Simulation summary

orthorhombic Sr2Si (Pnma) / DFT (r2SCAN) / lattice thermal conductivity along a at 300 K by the Boltzmann equation in r2SCAN 1.40 W/(m K) / lattice thermal conductivity along b at 300 K by the Boltzmann equation in r2SCAN 1.66 W/(m K) / lattice thermal conductivity along c at 300 K by the Boltzmann equation in r2SCAN 1.53 W/(m K) / free path beyond which half of the heat is carried at 300 K by the Boltzmann equation in r2SCAN 16.2 nm / mean lattice thermal conductivity with one isotope of each element at 300 K by the Boltzmann equation in r2SCAN 1.54 W/(m K) / share of the heat-carrying phonons' scattering that is by four-phonon collisions at 300 K by the Boltzmann equation in r2SCAN 9.0 %
Cu3NbTe2Se2 (Cmm2) / r2SCAN+rVV10 / lattice thermal conductivity along a at 300 K by the Boltzmann equation in r2SCAN 5.52 W/(m K) / lattice thermal conductivity along b at 300 K by the Boltzmann equation in r2SCAN 5.40 W/(m K) / lattice thermal conductivity along c at 300 K by the Boltzmann equation in r2SCAN 5.19 W/(m K) / free path beyond which half of the heat is carried at 300 K by the Boltzmann equation in r2SCAN 84.4 nm / mean lattice thermal conductivity with one isotope of each element at 300 K by the Boltzmann equation in r2SCAN 5.46 W/(m K) / share of the heat-carrying phonons' scattering that is by four-phonon collisions at 300 K by the Boltzmann equation in r2SCAN 8.9 %
tetragonal Ba$_2$OTe (P4/nmm, tetragonal) / DFT (r2SCAN) / lattice thermal conductivity along a at 300 K by the Boltzmann equation in r2SCAN 3.14 W/(m K) / lattice thermal conductivity along b at 300 K by the Boltzmann equation in r2SCAN 3.14 W/(m K) / lattice thermal conductivity along c at 300 K by the Boltzmann equation in r2SCAN 1.39 W/(m K) / free path beyond which half of the heat is carried at 300 K by the Boltzmann equation in r2SCAN 15.1 nm / mean lattice thermal conductivity with one isotope of each element at 300 K by the Boltzmann equation in r2SCAN 2.58 W/(m K) / share of the heat-carrying phonons' scattering that is by four-phonon collisions at 300 K by the Boltzmann equation in r2SCAN 16.9 %
tetragonal Cd$_2$MgTe$_4$Zn (I$\bar{4}$, tetragonal) / r2SCAN+rVV10 / lattice thermal conductivity along a at 300 K by the Boltzmann equation in r2SCAN 4.85 W/(m K) / lattice thermal conductivity along b at 300 K by the Boltzmann equation in r2SCAN 4.85 W/(m K) / lattice thermal conductivity along c at 300 K by the Boltzmann equation in r2SCAN 4.43 W/(m K) / free path beyond which half of the heat is carried at 300 K by the Boltzmann equation in r2SCAN 199.1 nm / mean lattice thermal conductivity with one isotope of each element at 300 K by the Boltzmann equation in r2SCAN 4.77 W/(m K) / share of the heat-carrying phonons' scattering that is by four-phonon collisions at 300 K by the Boltzmann equation in r2SCAN 20.6 %
monoclinic AgCuIn$_2$Se$_2$Te$_2$ (C2, monoclinic) / r2SCAN+rVV10 / lattice thermal conductivity along a at 300 K by the Boltzmann equation in r2SCAN 2.11 W/(m K) / lattice thermal conductivity along b at 300 K by the Boltzmann equation in r2SCAN 1.82 W/(m K) / lattice thermal conductivity along c at 300 K by the Boltzmann equation in r2SCAN 2.28 W/(m K) / free path beyond which half of the heat is carried at 300 K by the Boltzmann equation in r2SCAN 75.7 nm / mean lattice thermal conductivity with one isotope of each element at 300 K by the Boltzmann equation in r2SCAN 2.08 W/(m K) / share of the heat-carrying phonons' scattering that is by four-phonon collisions at 300 K by the Boltzmann equation in r2SCAN 25.9 %
dolomite CaMg(CO3)2 (R-3) / DFT (r2SCAN) / lattice thermal conductivity along a at 300 K by the Boltzmann equation in r2SCAN 7.66 W/(m K) / lattice thermal conductivity along b at 300 K by the Boltzmann equation in r2SCAN 7.66 W/(m K) / lattice thermal conductivity along c at 300 K by the Boltzmann equation in r2SCAN 6.23 W/(m K) / free path beyond which half of the heat is carried at 300 K by the Boltzmann equation in r2SCAN 17.9 nm / mean lattice thermal conductivity with one isotope of each element at 300 K by the Boltzmann equation in r2SCAN 7.23 W/(m K) / share of the heat-carrying phonons' scattering that is by four-phonon collisions at 300 K by the Boltzmann equation in r2SCAN 14.2 %; vs observed: thermal conductivity 4.7 W/(m K) (dolomite, single crystal, in the basal plane, 298 K), thermal conductivity 4.3 W/(m K) (dolomite, single crystal, along c, 298 K)
monoclinic Al$_2$MgO$_4$ (P2$_1$/m, monoclinic) / DFT (r2SCAN) / lattice thermal conductivity along a at 300 K by the Boltzmann equation in r2SCAN 11.07 W/(m K) / lattice thermal conductivity along b at 300 K by the Boltzmann equation in r2SCAN 4.79 W/(m K) / lattice thermal conductivity along c at 300 K by the Boltzmann equation in r2SCAN 5.60 W/(m K) / free path beyond which half of the heat is carried at 300 K by the Boltzmann equation in r2SCAN 18.6 nm / mean lattice thermal conductivity with one isotope of each element at 300 K by the Boltzmann equation in r2SCAN 7.19 W/(m K) / share of the heat-carrying phonons' scattering that is by four-phonon collisions at 300 K by the Boltzmann equation in r2SCAN 12.1 %; vs observed: Al2MgO4 (spinel, Fd-3m): thermal conductivity 15.1 W/(m K) (ceramic), thermal conductivity 0.15 W/(cm K) (single crystal, 298 K)
Ca3GaAs3 (Pnma) / DFT (r2SCAN) / lattice thermal conductivity along a at 300 K by the Boltzmann equation in r2SCAN 1.52 W/(m K) / lattice thermal conductivity along b at 300 K by the Boltzmann equation in r2SCAN 3.06 W/(m K) / lattice thermal conductivity along c at 300 K by the Boltzmann equation in r2SCAN 1.29 W/(m K) / free path beyond which half of the heat is carried at 300 K by the Boltzmann equation in r2SCAN 14.4 nm / mean lattice thermal conductivity with one isotope of each element at 300 K by the Boltzmann equation in r2SCAN 1.97 W/(m K) / share of the heat-carrying phonons' scattering that is by four-phonon collisions at 300 K by the Boltzmann equation in r2SCAN 6.1 %
olivine-type Mg$_2$S$_4$Si / r2SCAN+rVV10 / lattice thermal conductivity along a at 300 K by the Boltzmann equation in r2SCAN 3.70 W/(m K) / lattice thermal conductivity along b at 300 K by the Boltzmann equation in r2SCAN 5.00 W/(m K) / lattice thermal conductivity along c at 300 K by the Boltzmann equation in r2SCAN 7.32 W/(m K) / free path beyond which half of the heat is carried at 300 K by the Boltzmann equation in r2SCAN 34.5 nm / mean lattice thermal conductivity with one isotope of each element at 300 K by the Boltzmann equation in r2SCAN 5.44 W/(m K) / share of the heat-carrying phonons' scattering that is by four-phonon collisions at 300 K by the Boltzmann equation in r2SCAN 5.5 %
monoclinic ordered Mg$_{0.25}$Zn$_{0.75}$O (Cm, monoclinic) / DFT (r2SCAN) / lattice thermal conductivity along a at 300 K by the Boltzmann equation in r2SCAN 26.64 W/(m K) / lattice thermal conductivity along b at 300 K by the Boltzmann equation in r2SCAN 31.94 W/(m K) / lattice thermal conductivity along c at 300 K by the Boltzmann equation in r2SCAN 26.33 W/(m K) / free path beyond which half of the heat is carried at 300 K by the Boltzmann equation in r2SCAN 117.6 nm / mean lattice thermal conductivity with one isotope of each element at 300 K by the Boltzmann equation in r2SCAN 30.52 W/(m K) / share of the heat-carrying phonons' scattering that is by four-phonon collisions at 300 K by the Boltzmann equation in r2SCAN 8.0 %
chalcopyrite As$_2$SiZn / r2SCAN+rVV10 / lattice thermal conductivity along a at 300 K by the Boltzmann equation in r2SCAN 23.60 W/(m K) / lattice thermal conductivity along b at 300 K by the Boltzmann equation in r2SCAN 23.60 W/(m K) / lattice thermal conductivity along c at 300 K by the Boltzmann equation in r2SCAN 21.20 W/(m K) / free path beyond which half of the heat is carried at 300 K by the Boltzmann equation in r2SCAN 266.6 nm / mean lattice thermal conductivity with one isotope of each element at 300 K by the Boltzmann equation in r2SCAN 23.74 W/(m K) / share of the heat-carrying phonons' scattering that is by four-phonon collisions at 300 K by the Boltzmann equation in r2SCAN 10.2 %; vs observed: thermal conductivity 0.14 W/(cm K) (300 K), thermal conductivity 14 W/(m K) (298 K)
hexagonal CuKTe (P6$_3$/mmc, hexagonal) / r2SCAN+rVV10 / lattice thermal conductivity along a at 300 K by the Boltzmann equation in r2SCAN 3.98 W/(m K) / lattice thermal conductivity along b at 300 K by the Boltzmann equation in r2SCAN 3.98 W/(m K) / lattice thermal conductivity along c at 300 K by the Boltzmann equation in r2SCAN 1.28 W/(m K) / free path beyond which half of the heat is carried at 300 K by the Boltzmann equation in r2SCAN 23.9 nm / mean lattice thermal conductivity with one isotope of each element at 300 K by the Boltzmann equation in r2SCAN 3.12 W/(m K) / share of the heat-carrying phonons' scattering that is by four-phonon collisions at 300 K by the Boltzmann equation in r2SCAN 12.6 %
tetragonal Ga$_2$GeMgN$_4$ (I$\bar{4}$2m, tetragonal) / DFT (r2SCAN) / lattice thermal conductivity along a at 300 K by the Boltzmann equation in r2SCAN 89.09 W/(m K) / lattice thermal conductivity along b at 300 K by the Boltzmann equation in r2SCAN 89.09 W/(m K) / lattice thermal conductivity along c at 300 K by the Boltzmann equation in r2SCAN 89.47 W/(m K) / free path beyond which half of the heat is carried at 300 K by the Boltzmann equation in r2SCAN 316.0 nm / mean lattice thermal conductivity with one isotope of each element at 300 K by the Boltzmann equation in r2SCAN 97.07 W/(m K) / share of the heat-carrying phonons' scattering that is by four-phonon collisions at 300 K by the Boltzmann equation in r2SCAN 2.3 %
tetragonal Ga$_2$SbSe$_4$ (P4/nnc, tetragonal) / r2SCAN+rVV10 / lattice thermal conductivity along a at 300 K by the Boltzmann equation in r2SCAN 1.88 W/(m K) / lattice thermal conductivity along b at 300 K by the Boltzmann equation in r2SCAN 1.88 W/(m K) / lattice thermal conductivity along c at 300 K by the Boltzmann equation in r2SCAN 3.86 W/(m K) / free path beyond which half of the heat is carried at 300 K by the Boltzmann equation in r2SCAN 61.0 nm / mean lattice thermal conductivity with one isotope of each element at 300 K by the Boltzmann equation in r2SCAN 2.59 W/(m K) / share of the heat-carrying phonons' scattering that is by four-phonon collisions at 300 K by the Boltzmann equation in r2SCAN 6.9 %
trigonal In$_2$Mg$_2$Se$_5$ (P$\bar{3}$m1, trigonal) / r2SCAN+rVV10 / lattice thermal conductivity along a at 300 K by the Boltzmann equation in r2SCAN 4.84 W/(m K) / lattice thermal conductivity along b at 300 K by the Boltzmann equation in r2SCAN 4.84 W/(m K) / lattice thermal conductivity along c at 300 K by the Boltzmann equation in r2SCAN 0.93 W/(m K) / free path beyond which half of the heat is carried at 300 K by the Boltzmann equation in r2SCAN 31.4 nm / mean lattice thermal conductivity with one isotope of each element at 300 K by the Boltzmann equation in r2SCAN 3.58 W/(m K) / share of the heat-carrying phonons' scattering that is by four-phonon collisions at 300 K by the Boltzmann equation in r2SCAN 13.7 %
monoclinic CaMoN$_3$ (C2/m, monoclinic) / DFT (r2SCAN) / lattice thermal conductivity along a at 300 K by the Boltzmann equation in r2SCAN 5.15 W/(m K) / lattice thermal conductivity along b at 300 K by the Boltzmann equation in r2SCAN 9.71 W/(m K) / lattice thermal conductivity along c at 300 K by the Boltzmann equation in r2SCAN 7.18 W/(m K) / free path beyond which half of the heat is carried at 300 K by the Boltzmann equation in r2SCAN 26.0 nm / mean lattice thermal conductivity with one isotope of each element at 300 K by the Boltzmann equation in r2SCAN 7.37 W/(m K) / share of the heat-carrying phonons' scattering that is by four-phonon collisions at 300 K by the Boltzmann equation in r2SCAN 9.4 %
chalcopyrite BCuSe$_2$ / DFT (r2SCAN) / lattice thermal conductivity along a at 300 K by the Boltzmann equation in r2SCAN 6.92 W/(m K) / lattice thermal conductivity along b at 300 K by the Boltzmann equation in r2SCAN 6.92 W/(m K) / lattice thermal conductivity along c at 300 K by the Boltzmann equation in r2SCAN 7.97 W/(m K) / free path beyond which half of the heat is carried at 300 K by the Boltzmann equation in r2SCAN 103.5 nm / mean lattice thermal conductivity with one isotope of each element at 300 K by the Boltzmann equation in r2SCAN 7.53 W/(m K) / share of the heat-carrying phonons' scattering that is by four-phonon collisions at 300 K by the Boltzmann equation in r2SCAN 6.6 %
hexagonal AgO$_2$Sc (P6$_3$/mmc, hexagonal) / DFT (r2SCAN) / lattice thermal conductivity along a at 300 K by the Boltzmann equation in r2SCAN 20.76 W/(m K) / lattice thermal conductivity along b at 300 K by the Boltzmann equation in r2SCAN 20.76 W/(m K) / lattice thermal conductivity along c at 300 K by the Boltzmann equation in r2SCAN 33.60 W/(m K) / free path beyond which half of the heat is carried at 300 K by the Boltzmann equation in r2SCAN 54.3 nm / mean lattice thermal conductivity with one isotope of each element at 300 K by the Boltzmann equation in r2SCAN 25.17 W/(m K) / share of the heat-carrying phonons' scattering that is by four-phonon collisions at 300 K by the Boltzmann equation in r2SCAN 12.8 %
Cd2ZnS3 (Cmc21) / DFT (r2SCAN) / lattice thermal conductivity along a at 300 K by the Boltzmann equation in r2SCAN 8.14 W/(m K) / lattice thermal conductivity along b at 300 K by the Boltzmann equation in r2SCAN 8.49 W/(m K) / lattice thermal conductivity along c at 300 K by the Boltzmann equation in r2SCAN 9.04 W/(m K) / free path beyond which half of the heat is carried at 300 K by the Boltzmann equation in r2SCAN 168.2 nm / mean lattice thermal conductivity with one isotope of each element at 300 K by the Boltzmann equation in r2SCAN 8.85 W/(m K) / share of the heat-carrying phonons' scattering that is by four-phonon collisions at 300 K by the Boltzmann equation in r2SCAN 22.7 %
SrZnAsF (P4/nmm) / DFT (r2SCAN) / lattice thermal conductivity along a at 300 K by the Boltzmann equation in r2SCAN 4.87 W/(m K) / lattice thermal conductivity along b at 300 K by the Boltzmann equation in r2SCAN 4.87 W/(m K) / lattice thermal conductivity along c at 300 K by the Boltzmann equation in r2SCAN 2.99 W/(m K) / free path beyond which half of the heat is carried at 300 K by the Boltzmann equation in r2SCAN 23.2 nm / mean lattice thermal conductivity with one isotope of each element at 300 K by the Boltzmann equation in r2SCAN 4.27 W/(m K) / share of the heat-carrying phonons' scattering that is by four-phonon collisions at 300 K by the Boltzmann equation in r2SCAN 7.0 %
Mn3WO6 (R-3) / DFT (r2SCAN) (remark: without scattering by spins) / lattice thermal conductivity along a at 300 K by the Boltzmann equation in r2SCAN 2.02 W/(m K) / lattice thermal conductivity along b at 300 K by the Boltzmann equation in r2SCAN 2.02 W/(m K) / lattice thermal conductivity along c at 300 K by the Boltzmann equation in r2SCAN 1.61 W/(m K) / mean lattice thermal conductivity with one isotope of each element at 300 K by the Boltzmann equation in r2SCAN 1.88 W/(m K) / lattice thermal conductivity in its best direction at 300 K by the Boltzmann equation in r2SCAN 2.02 W/(m K)
cubic ordered InSb$_{0.125}$As$_{0.875}$ (F$\bar{4}$3m, cubic) / DFT (r2SCAN) (remark: without scattering by electrons) / lattice thermal conductivity along a at 300 K by the Boltzmann equation in r2SCAN 16.50 W/(m K) / lattice thermal conductivity along b at 300 K by the Boltzmann equation in r2SCAN 16.50 W/(m K) / lattice thermal conductivity along c at 300 K by the Boltzmann equation in r2SCAN 16.50 W/(m K) / mean lattice thermal conductivity with one isotope of each element at 300 K by the Boltzmann equation in r2SCAN 16.54 W/(m K) / lattice thermal conductivity in its best direction at 300 K by the Boltzmann equation in r2SCAN 16.50 W/(m K)
Ag3CuIn4Te8 (P-4) / r2SCAN+rVV10 / lattice thermal conductivity along a at 300 K by the Boltzmann equation in r2SCAN 1.75 W/(m K) / lattice thermal conductivity along b at 300 K by the Boltzmann equation in r2SCAN 1.75 W/(m K) / lattice thermal conductivity along c at 300 K by the Boltzmann equation in r2SCAN 1.49 W/(m K) / free path beyond which half of the heat is carried at 300 K by the Boltzmann equation in r2SCAN 86.1 nm / mean lattice thermal conductivity with one isotope of each element at 300 K by the Boltzmann equation in r2SCAN 1.67 W/(m K) / share of the heat-carrying phonons' scattering that is by four-phonon collisions at 300 K by the Boltzmann equation in r2SCAN 25.8 %
monoclinic Li$_2$Se$_3$Sn (Cc, monoclinic) / DFT (r2SCAN) / lattice thermal conductivity along a at 300 K by the Boltzmann equation in r2SCAN 2.89 W/(m K) / lattice thermal conductivity along b at 300 K by the Boltzmann equation in r2SCAN 2.64 W/(m K) / lattice thermal conductivity along c at 300 K by the Boltzmann equation in r2SCAN 4.02 W/(m K) / free path beyond which half of the heat is carried at 300 K by the Boltzmann equation in r2SCAN 59.4 nm / mean lattice thermal conductivity with one isotope of each element at 300 K by the Boltzmann equation in r2SCAN 3.13 W/(m K) / share of the heat-carrying phonons' scattering that is by four-phonon collisions at 300 K by the Boltzmann equation in r2SCAN 15.3 %